Calculated properties

| formula | symmetry | case | functional | remark | near-Fermi-level density of states (DOS, window half-width ≈ 0.2 eV) [states/eV per atom] |
|---|---|---|---|---|---|
| orthorhombic AuAg<sub>2</sub>(100) surface | Immm | 7.1 Å thin film | WC | doubtful | 0.400 |